- body-centered cubic Mo, P = 6 GPa: DFT-r2SCAN D(E) averaged from about 0.2 eV below to about 0.2 eV above E<sub>F</sub> 0.564 states/eV per atom, mean carrier speed at the Fermi energy 8.487 10⁵ m/s
- TaNbCN (#8), P = 1.5 GPa: DFT-PBE D(E) averaged from about 0.2 eV below to about 0.2 eV above E<sub>F</sub> 0.522 states/eV per atom, mean carrier speed at the Fermi energy 3.363 10⁵ m/s
- 1T-TiTe<sub>2</sub>, uniaxial ε_[1-100] = +2.4%, ε<sub>⊥</sub> = 0: revPBE D(E) averaged from about 0.2 eV below to about 0.2 eV above E<sub>F</sub> 0.469 states/eV per atom, mean carrier speed at the Fermi energy 4.358 10⁵ m/s
- TiNiGe<sub>2</sub>Si<sub>2</sub> (#22): DFT-PBE D(E) averaged from about 0.2 eV below to about 0.2 eV above E<sub>F</sub> 0.610 states/eV per atom